Q: What does HSE06@PBE give for NbTaNaKO$_{6}$ [No. 146] (superlattice with 1/1 periodicity)?
A: The computed E$_{g}$ is 4.1 eV.

Task: estimate the GLLB-SC result for MgGeAsP [No. 24] (superlattice with 1/1 periodicity).
Answer: m$_{h}$* (harmonic average over directions) 0.270 m₀

Task: estimate the DFT-PBE result for CdHgSTe [R3m].
Answer: volume 31 Å3/atom

Q: What does DFT-PBE give for MoTaAs$_{2}$ [No. 11]?
A: The crystal density is 10.28 g cm⁻³, the mean nearest-neighbor separation is 2.554 Å, the lattice parameter along the a axis is 6.114 Å, the lattice parameter b is 3.454 Å, the lattice parameter c is 6.529 Å and the angle β between the conventional lattice vectors a and c is 90.64 degrees.

Q: What does DFT-r2SCAN give for Th2P2SeS [P4mm] (1 + 1 superlattice)?
A: The formation energy is -1.7 eV atom⁻¹.

Task: estimate the rev-vdW-DF2 result for SnPbF$_{2}$I$_{2}$ [No. 99].
Answer: lattice parameter along the a axis 4.179 Å, lattice parameter c 8.962 Å, crystal density 6.554 g cm⁻³, mean nearest-neighbor separation 2.802 Å and average bond length from Pb to its 4 closest atoms 2.568 Å

Task: estimate the DFT (LDA) result for Ruddlesden–Popper Nb$_{2}$SrLi$_{2}$O$_{7}$ [No. 139] (remark: doubtful: it includes the strain energy of another functional's geometry).
Answer: formation energy -3.0 eV atom⁻¹

Q: What does r2SCAN+D3(BJ) give for a two-dimensional (2D) nanosheet of indium monotelluride (InTe) (180°-twisted bilayer with Te in the hollow position)?
A: The lattice parameter along the a axis is 4.317 Å, the mean nearest-neighbor separation is 2.814 Å, the distance between the outermost atomic planes is 14.42 Å and the distance between the centres of the two layers is 8.883 Å.